formula	system	theory	Ge Hirshfeld charge [e]	Hirshfeld q_min(Cl) [e]	highest Hirshfeld charge on any Cl atom [e]	Hirshfeld charge on the acetato ligand [e]	Hirshfeld spin population ρ_spin(Ge)	lowest Hirshfeld spin population on a single Cl atom
gaseous GeCl3(OAc)⁺	doublet, cation of: (acetato)trichlorogermane	ωB97X-D3(BJ)	0.54	0.01	0.06	0.39	0.01	0.00